{"formula": "monoclinic BaSiP2", "sg": "C2/c", "xc": "a calculation of effective masses (r2SCAN on HSE06's structure, without spin-orbit coupling)", "depth of the highest opposite-spin valence state below the valence band maximum [eV]": 0.00}